Crystal  Case  Theory  Remark  Initial-state ΔBE(O 1s) vs. the O mean in the defect-free film [eV]  O 1s binding energy shift without final-state effects, relative to the same atom in the absence of the defect [eV]
amorphous 1:2:1 indium-gallium-zinc oxide  O atom (bonded to 2 In, 1 Ga and 1 Zn; 2.93 Å from the defect) at an O vacancy (charge 0; the missing O was bonded to 1 In, 1 Ga and 1 Zn; nearest metals Ga at 1.6 Å, Zn at 1.8 Å, In at 2.0 Å, Zn at 3.4 Å and Ga at 3.5 Å)  DFT-r2SCAN  not checked against measurements; a learned potential made the glass; with the core hole its sign may differ  0.41  0.11
InGaZnO4 in the amorphous phase  O atom (bonded to 2 In and 2 Zn; 3.32 Å from the defect) at interstitial H (charge -1; as a hydroxyl; nearest metals Ga at 2.4 Å, Ga at 2.5 Å, Zn at 2.8 Å, Ga at 2.9 Å and Ga at 3.1 Å)  DFT-r2SCAN  not checked against measurements; a learned potential made the glass; metals trap two of the electrons, and in HSE06 such forms are almost never as stable as charge +1; without the cell's charged background, about 0.2 eV higher per unit of positive charge; with the core hole its sign may differ  -0.54  -0.03
a-InZnO (In:Zn = 1:3)  O atom (bonded to 4 Zn; 3.16 Å from the defect) at an O vacancy holding one H (charge -1; as H on metal; the missing O was bonded to 1 In and 3 Zn; nearest metals In at 1.4 Å, Zn at 1.8 Å, Zn at 2.1 Å, Zn at 2.7 Å and Zn at 3.3 Å)  DFT-r2SCAN  not checked against measurements; a learned potential made the glass; it may ionize in a larger cell; metals trap two of the electrons, and in HSE06 such forms are almost never as stable as charge +1; without the cell's charged background, about 0.2 eV higher per unit of positive charge; with the core hole its sign may differ  -0.21  0.10
In2O3 in the amorphous phase  O atom (bonded to 4 In; 3.18 Å from the defect) at an O vacancy holding two H (charge 0; as two H on metals; the missing O was bonded to 4 In; nearest metals In at 2.1 Å, In at 2.4 Å, In at 2.7 Å, In at 2.8 Å and In at 3.5 Å)  DFT-r2SCAN  not checked against measurements; a learned potential made the glass; includes a lasting rearrangement of the glass; with the core hole its sign may differ  0.24  0.14
amorphous In-Ga-Zn oxide (In:Ga:Zn = 4:2:3)  O atom (bonded to 2 In and 1 Ga; 3.88 Å from the defect) at an O vacancy holding one H (charge -1; as H on metal; the missing O was bonded to 1 In, 1 Ga and 1 Zn; nearest metals Ga at 1.4 Å, In at 1.8 Å, Zn at 2.2 Å, In at 3.2 Å and Zn at 3.3 Å)  DFT-r2SCAN  not checked against measurements; a learned potential made the glass; it may ionize in a larger cell; metals trap two of the electrons, and in HSE06 such forms are almost never as stable as charge +1; without the cell's charged background, about 0.2 eV higher per unit of positive charge; with the core hole its sign may differ  -0.23  -0.03
amorphous 2:1:2 indium-gallium-zinc oxide  O atom (bonded to 2 In and 2 Ga; 2.71 Å from the defect) at an O vacancy (charge 0; the missing O was bonded to 1 In and 2 Ga; nearest metals Ga at 1.2 Å, In at 1.9 Å, Ga at 2.1 Å, Ga at 3.3 Å and Zn at 3.4 Å)  DFT-r2SCAN  not checked against measurements; a learned potential made the glass; it may ionize in a larger cell; with the core hole its sign may differ  0.34  0.23
amorphous 1:3:6 indium-gallium-zinc oxide  O atom (bonded to 2 In and 2 Zn; 3.88 Å from the defect) at an O vacancy holding one H (charge +1; as H on metal; the missing O was bonded to 1 In and 2 Zn; nearest metals Zn at 1.9 Å, In at 2.1 Å, Zn at 2.4 Å, Zn at 3.0 Å and Zn at 3.0 Å)  DFT-r2SCAN  not checked against measurements; a learned potential made the glass; without the cell's charged background, about 0.2 eV higher per unit of positive charge; with the core hole its sign may differ  -0.03  0.04
a-InGaO (In:Ga = 1:1)  O atom (bonded to 1 In and 2 Ga; 3.83 Å from the defect) at interstitial H (charge +1; as a hydroxyl; nearest metals In at 2.7 Å, In at 2.7 Å, Ga at 2.8 Å, In at 2.8 Å and In at 2.9 Å)  DFT-r2SCAN  not checked against measurements; a learned potential made the glass; includes a lasting rearrangement of the glass; without the cell's charged background, about 0.2 eV higher per unit of positive charge; with the core hole its sign may differ  -0.47  -0.03
amorphous 2:1:1 indium-gallium-zinc oxide  O atom (bonded to 3 In and 1 Zn; to 2 In and 1 Zn without the defect; 2.61 Å from the defect) at interstitial H (charge -1; as H on metal; nearest metals In at 1.8 Å, Zn at 1.9 Å, Zn at 1.9 Å, Zn at 2.3 Å and Ga at 3.2 Å)  DFT-r2SCAN  not checked against measurements; a learned potential made the glass; usually not the lowest form at this charge; without the cell's charged background, about 0.2 eV higher per unit of positive charge; with the core hole its sign may differ  -0.09  -0.22
amorphous Ga-Zn oxide (Ga:Zn = 1:5)  O atom (bonded to 4 Zn; 3.04 Å from the defect) at interstitial H (charge +1; as a hydroxyl; nearest metals Zn at 2.3 Å, Zn at 2.4 Å, Zn at 2.5 Å, Zn at 2.7 Å and Zn at 2.7 Å)  DFT-r2SCAN  not checked against measurements; a learned potential made the glass; includes a lasting rearrangement of the glass; without the cell's charged background, about 0.2 eV higher per unit of positive charge; with the core hole its sign may differ  0.36  -0.02
amorphous 3:2:1 indium-gallium-zinc oxide  O atom (bonded to 2 In and 2 Ga; 3.41 Å from the defect) at an O vacancy holding one H (charge +1; as H on metal; the missing O was bonded to 2 In and 1 Zn; nearest metals In at 1.9 Å, Zn at 2.3 Å, In at 2.6 Å, Ga at 2.9 Å and Ga at 3.3 Å)  DFT-r2SCAN  not checked against measurements; a learned potential made the glass; includes a lasting rearrangement of the glass; without the cell's charged background, about 0.2 eV higher per unit of positive charge; with the core hole its sign may differ  0.43  0.08
amorphous 1:1:2 indium-gallium-zinc oxide  O atom (bonded to 2 In and 2 Zn; 2.68 Å from the defect) at an O vacancy holding one H (charge +1; as H on metal; the missing O was bonded to 1 In and 3 Zn; nearest metals Zn at 1.8 Å, In at 2.1 Å, Zn at 2.3 Å, Zn at 2.5 Å and Zn at 3.6 Å)  DFT-r2SCAN  not checked against measurements; a learned potential made the glass; without the cell's charged background, about 0.2 eV higher per unit of positive charge; with the core hole its sign may differ  0.03  0.21